First-principles data

* tetragonal ordered MgTe0.5Se0.5 in I-42d, tellurium-on-selenium antisite defect, at the chemical potential limit most favorable to the defect: r2SCAN+rVV10 with HSE06 band edges formation energy ΔEf with the Fermi level at the center of the bandgap -0.01 eV
* orthorhombic B1 O2 Se1 Y1 in Cmc21, hydrogen in an interstitial position, at the chemical potential limit most favorable to the defect: r2SCAN with HSE06 band edges formation energy ΔEf with the Fermi level at the center of the bandgap 1.11 eV
* triclinic As2 Ba1 F12 in P1, arsenic-site molybdenum, Wyckoff position 1a at (0.49, 0.54, 0.26), chemical potentials most favourable to the defect: r2SCAN+rVV10 with HSE06 band edges formation energy ΔEf with the Fermi level at the center of the bandgap 0.45 eV
* tetragonal As4 Cd1 Ge1 In2 in I-42m, missing cadmium atom, at the chemical potential limit most favorable to the defect: r2SCAN+rVV10 with HSE06 band edges (remark: further charges may be stable) formation energy ΔEf with the Fermi level at the center of the bandgap 1.96 eV
* orthorhombic Hf3 N2 O3 in Cmcm, missing nitrogen atom, at the chemical potential limit most favorable to the defect: r2SCAN with HSE06 band edges (remark: further charges may be stable) formation energy ΔEf with the Fermi level at the center of the bandgap 1.88 eV
* cubic silver niobium sulfide Ag3NbS4 in P-43m, niobium-site nickel, at the chemical potential limit most favorable to the defect: r2SCAN+rVV10 with HSE06 band edges (remark: further charges may be stable) formation energy ΔEf with the Fermi level at the center of the bandgap 2.37 eV
* beta-TaON, tantalum-site erbium, at the chemical potential limit most favorable to the defect: r2SCAN with HSE06 band edges formation energy ΔEf with the Fermi level at the center of the bandgap 3.97 eV
* cubic bismuth cobalt selenide BiCoSe in P213, selenium-site arsenic, at the chemical potential limit most favorable to the defect: r2SCAN with HSE06 band edges formation energy ΔEf with the Fermi level at the center of the bandgap 0.47 eV
* monoclinic magnesium zinc telluride MgZn2Te3 in Cc, zinc-on-magnesium antisite defect, at the chemical potential limit most favorable to the defect: r2SCAN+rVV10 with HSE06 band edges formation energy ΔEf with the Fermi level at the center of the bandgap -0.04 eV
* Mg3As2 in Ia-3, Mg vacancy, in the growth that favours it most: r2SCAN with HSE06 band edges formation energy ΔEf with the Fermi level at the center of the bandgap 1.84 eV
* Ag2TeS3 in Cc, S vacancy, site 4a at 0.26 0.46 0.68, in the growth that favours it most: r2SCAN with HSE06 band edges (remark: further charges may be stable) formation energy ΔEf with the Fermi level at the center of the bandgap 0.72 eV
* tetragonal strontium calcium bismuth nitride SrCa2BiN in P4/mmm, calcium-site vanadium, at the chemical potential limit most favorable to the defect: r2SCAN+rVV10 with HSE06 band edges (remark: further charges may be stable) formation energy ΔEf with the Fermi level at the center of the bandgap 2.07 eV
* monoclinic ordered SrSe0.2S0.8 in C2/m, missing selenium atom, at the chemical potential limit most favorable to the defect: r2SCAN+rVV10 with HSE06 band edges (remark: further charges may be stable) formation energy ΔEf with the Fermi level at the center of the bandgap -0.71 eV
* cubic Na3 O3 Sb1 in I-43m, hydrogen in an interstitial position, at the chemical potential limit most favorable to the defect: r2SCAN with HSE06 band edges formation energy ΔEf with the Fermi level at the center of the bandgap 1.54 eV
* MgMo3S4 in P-1, Br on S's site, site 2i at 0.21 0.67 0.2, in the growth that favours it most: r2SCAN with HSE06 band edges formation energy ΔEf with the Fermi level at the center of the bandgap 1.51 eV
* CaFe2O4-type SrY2O4, yttrium-site magnesium, 4c position, (x, y, z) = (0.08, 0.25, 0.39), growth chemical potentials minimizing the defect's E_form: r2SCAN with HSE06 band edges formation energy ΔEf with the Fermi level at the center of the bandgap 0.33 eV